DFT results

Formula  Symmetry  Method  Calculated energy band gap [eV]
Ba2Pd3O4Cl2  I4/mmm  r²SCAN  0.00